Simulation summary

Formula, Space group, System, Theory, Remark, Result
sodium peroxide (NaO), #194, -, GLLB-SC, doubtful, hole mass (harmonic mean over directions) 3.397 m_e
W3Se2Te4, #156, +1.6% strain applied along the [1-100] axis, r²SCAN+rVV10, -, "hole mass (harmonic mean over directions) 0.612 m_e; energy relative to the unstrained cell 2.758 meV/atom; uniaxial stress, positive in tension 2.250 GPa"
Rb3Cl2Br, #164, -, LDA, doubtful, hole mass (harmonic mean over directions) 1.994 m_e
Rb2SnSe2O8, #166, -, revTPSS, -, hole mass (harmonic mean over directions) 2.411 m_e
strontium oxide (SrO), #194, ε_biax = -2% in the (11-20) plane, PBEsol, -, "hole mass (harmonic mean over directions) 0.752 m_e; median energy of the optical transitions 8.345 eV; energy relative to the unstrained cell 8.516 meV/atom; mean in-plane stress, positive in tension -3.982 GPa"
ordered Al2Sn0.5Ge0.5Te, #82, -, r²SCAN, -, hole mass (harmonic mean over directions) 0.224 m_e
H8N2ClF, #216, P = 5 GPa, MS2, -, hole mass (harmonic mean over directions) 1.645 m_e
LiTlO, Pmmn, -, HSE06, doubtful, hole mass (harmonic mean over directions) 0.595 m_e
La2YIn3S6, #12, -, SCAN, -, hole mass (harmonic mean over directions) 0.366 m_e
CaTiPb2O6, P4mm, -0.75% biaxial strain in the (001) plane, PBEsol, -, "hole mass (harmonic mean over directions) 0.674 m_e; energy relative to the unstrained cell 0.483 meV/atom; mean in-plane stress, positive in tension -0.817 GPa"
PbSiCl6, #225, -, TASK, doubtful, hole mass (harmonic mean over directions) 1.958 m_e
C8H19AlCl2N2, #4, -, vdW-DF3-opt2, doubtful, hole mass (harmonic mean over directions) 6.147 m_e
anti-Ruddlesden-Popper Sr4Sb2O, #139, -, WC, -, hole mass (harmonic mean over directions) 0.265 m_e
Ba3P2O8, R-3m, -, TASK, -, hole mass (harmonic mean over directions) 2.327 m_e
MgPb3Se2Te2, #160, ε_biax = -2% in the (10-10) plane, PBEsol, -, "hole mass (harmonic mean over directions) 0.130 m_e; energy relative to the unstrained cell 5.840 meV/atom; mean in-plane stress, positive in tension -1.631 GPa"
BaCa2InO4F, #140, using the BaCa2GaO4F cell parameters, r²SCAN, -, hole mass (harmonic mean over directions) 1.073 m_e